Computed values

| Crystal | Symmetry | System | Method | Remark | Result |
|---|---|---|---|---|---|
| TiSi | Pnma | randomly placed Si vacancies, 12.0 per 100 lattice sites, or 24% of the Si sites, begun with parallel moments | DFT-PBEsol | the lattice partly rebuilt itself on relaxing; a cell changed shape, which a film might not allow; not fully relaxed; relaxed without spin | magnetic moment magnitude averaged over atoms 0.00 Bohr magnetons; largest local magnetic moment magnitude 0.15 Bohr magnetons |
| a-Co<sub>65</sub>W<sub>35</sub> | - | melt-quenched, begun with parallel moments | DFT-PBEsol | not fully relaxed; a learned potential made the glass | mean site moment size 0.18 Bohr magnetons; maximum atomic magnetic moment magnitude 1.43 Bohr magnetons |
| a-Ni<sub>48</sub>Al<sub>12</sub>O<sub>40</sub> | - | melt-quenched, begun with parallel moments | DFT-PBEsol | its elements have begun to separate, so it may depend on the cell's size; a learned potential made the glass | mean site moment size 0.26 Bohr magnetons; maximum atomic magnetic moment magnitude 1.06 Bohr magnetons |
| Co | #194 | boron atoms inserted at random interstitial positions, 12.0 per 100 lattice sites, begun with parallel moments | LDA on PBEsol geometries | from only two cells; many defects may have changed form on relaxing; a cell changed shape, which a film might not allow | magnetic moment magnitude averaged over atoms 1.20 Bohr magnetons; largest local magnetic moment magnitude 1.60 Bohr magnetons |